DFT results

* Ba₄Zn₂In (R3̄m, no. 166): PET-OMAD-S (machine-learned potential) V/N 38 Å^3/atom
* In4AlN5 (Cm), (010) surface, 6.9 Å film: PET-MAD-S 1.6 (machine-learned potential) surface energy 1.6 J/m²